DFT results

1. Ti3CdC2 in P-3m1: r²SCAN magnetic moment 0.0 μB per atom
2. ZnMnO2 in P3m1: r2SCAN+U magnetic moment 0.0 μB per atom
3. Cu2Zn3NiV4O16 in C2/m: r2SCAN+U magnetic moment 0.0 μB per atom
4. ThNI in P4/nmm: vdW-DF-cx magnetic moment 0.0 μB per atom